DFT results

Compound	Symmetry	System	Theory	Remark	Result
alpha-quartz SiO2	P3221	Sb on Si's site, charge -1	r2SCAN	such values missed their lab check	mean O 1s BE shift vs. defect-free bulk in the initial-state approximation (2 atoms 3.6 Å from the defect centre, higher-valued of 2 groups at this distance) -0.55 eV; initial-state O 1s BE shift vs. pristine bulk (one atom, 3.9 Å from defect center) -0.83 eV
sapphire (Al₂O₃)	-	nitrogen–carbon defect pair (NO–CO), q = -1	r2SCAN	such values missed their lab check	initial-state O 1s BE shift vs. pristine bulk (one atom, 2.4 Å from defect center) -1.30 eV; initial-state O 1s BE shift vs. pristine bulk (one atom, 2.5 Å from defect center) -0.71 eV; mean initial-state O 1s binding energy shift of 2 atoms at 2.6 Å from the defect centre, relative to the pristine crystal -0.74 eV; initial-state O 1s BE shift vs. pristine bulk (one atom, 3.0 Å from defect center) -0.55 eV; oxygen 1s initial-state core-level shift (CLS) in binding energy with respect to the pristine crystal, for the one atom with the lower value among 2 inequivalent types 3.5 Å from the center of the defect -0.33 eV; initial-state O 1s core-level binding energy shift relative to the pristine crystal for an atom 3.5 Å from the defect center (higher value of 2 inequivalent site types at that distance) -0.23 eV
ordered Hf₀.₅Zr₀.₅O₂	Pc, No. 7	gold substitutional on hafnium (AuHf), polar orthorhombic, layer-by-layer Hf/Zr ordering on (001), defect charge -1	r2SCAN	such values missed their lab check	oxygen 1s initial-state core-level shift (CLS) in binding energy with respect to the pristine crystal, for the one atom with the lower value among 2 inequivalent types 2.0 Å from the center of the defect 0.55 eV; initial-state O 1s core-level binding energy shift relative to the pristine crystal for an atom 2.0 Å from the defect center (higher value of 2 inequivalent site types at that distance) 0.75 eV; oxygen 1s initial-state core-level shift (CLS) in binding energy with respect to the pristine crystal, for the one atom with the lower value among 2 inequivalent types 2.1 Å from the center of the defect 0.39 eV; initial-state O 1s core-level binding energy shift relative to the pristine crystal for an atom 2.1 Å from the defect center (higher value of 2 inequivalent site types at that distance) 0.62 eV; initial-state O 1s BE shift vs. pristine bulk (one atom, 2.6 Å from defect center) -0.44 eV; initial-state O 1s BE shift vs. pristine bulk (one atom, 2.7 Å from defect center) -0.73 eV
monoclinic HfO2	P21/c	N on O's site next to interstitial H, charge +2, on the O site with 3 Hf at 2.04 to 2.14 Å	r2SCAN	such values missed their lab check	initial-state O 1s BE shift vs. pristine bulk (one atom, 1.7 Å from defect center) 2.81 eV; initial-state O 1s BE shift vs. pristine bulk (one atom, 2.3 Å from defect center) 0.28 eV; initial-state O 1s BE shift vs. pristine bulk (one atom, 2.6 Å from defect center) 0.46 eV; mean initial-state O 1s binding energy shift of 2 atoms at 2.7 Å from the defect centre, relative to the pristine crystal 0.46 eV; initial-state O 1s BE shift vs. pristine bulk (one atom, 2.8 Å from defect center) 0.73 eV; initial-state O 1s core-level shift (CLS, binding-energy scale) from the perfect lattice for one atom in the shell 3.0 Å from the defect center, ranked 3rd of the shell's 3 site classes by decreasing value 0.32 eV
baddeleyite (ZrO₂)	-	hydrogen–nitrogen defect pair (Hᵢ–N_O), defect charge +2, O site with CN = 3, host d(O–Zr) = 2.05–2.16 Å	r2SCAN	such values missed their lab check	initial-state O 1s BE shift vs. pristine bulk (one atom, 1.7 Å from defect center) 2.63 eV; initial-state O 1s BE shift vs. pristine bulk (one atom, 2.4 Å from defect center) 0.23 eV; mean initial-state O 1s binding energy shift of 2 atoms at 2.7 Å from the defect centre, relative to the pristine crystal 0.39 eV; oxygen 1s initial-state core-level shift (CLS) in binding energy with respect to the pristine crystal, for the one atom with the lower value among 2 inequivalent types 2.8 Å from the center of the defect 0.39 eV; initial-state O 1s core-level binding energy shift relative to the pristine crystal for an atom 2.8 Å from the defect center (higher value of 2 inequivalent site types at that distance) 0.62 eV; oxygen 1s initial-state core-level shift (CLS) in binding energy with respect to the pristine crystal, for the one atom with the lower value among 2 inequivalent types 3.0 Å from the center of the defect 0.27 eV
Ga1 In1 O4 Zn1	P2/m, No. 10	vacancy–tin defect pair (VGa–SnGa), Ga/Zn row ordering, q = -2	r2SCAN	such values missed their lab check	mean initial-state O 1s binding energy shift of 2 atoms at 3.7 Å from the defect centre, relative to the pristine crystal -1.01 eV
bixbyite In₂O₃	Ia-3, No. 206	vacancy–hafnium defect pair (VIn–HfIn), q = -2, In sites with In–O = 2.18 Å (×6) and In–O = 2.13–2.23 Å (×6), respectively	r2SCAN	such values missed their lab check	initial-state O 1s BE shift vs. pristine bulk (one atom, 1.5 Å from defect center) -1.14 eV; initial-state O 1s BE shift vs. pristine bulk (one atom, 1.6 Å from defect center) -1.25 eV; oxygen 1s initial-state core-level shift (CLS) in binding energy with respect to the pristine crystal, for the one atom with the lower value among 2 inequivalent types 2.8 Å from the center of the defect -1.50 eV; initial-state O 1s core-level binding energy shift relative to the pristine crystal for an atom 2.8 Å from the defect center (higher value of 2 inequivalent site types at that distance) -0.66 eV; initial-state O 1s BE shift vs. pristine bulk (one atom, 2.9 Å from defect center) -0.70 eV; initial-state O 1s BE shift vs. pristine bulk (one atom, 3.1 Å from defect center) -1.52 eV
β-Ga2O3	C2/m	S on O's site next to interstitial O, charge 0, on the O site with 3 Ga at 1.84 to 1.94 Å	r2SCAN	such values missed their lab check	initial-state O 1s BE shift vs. pristine bulk (one atom, 0.8 Å from defect center) 0.28 eV; mean initial-state O 1s binding energy shift of 2 atoms at 2.6 Å from the defect centre, relative to the pristine crystal -0.25 eV; mean initial-state O 1s binding energy shift of 2 atoms at 2.7 Å from the defect centre, relative to the pristine crystal -0.52 eV; initial-state O 1s BE shift vs. pristine bulk (one atom, 3.0 Å from defect center) 0.09 eV; initial-state O 1s BE shift vs. pristine bulk (one atom, 3.2 Å from defect center) -0.44 eV; mean initial-state O 1s binding energy shift of 2 atoms at 3.6 Å from the defect centre, relative to the pristine crystal 0.17 eV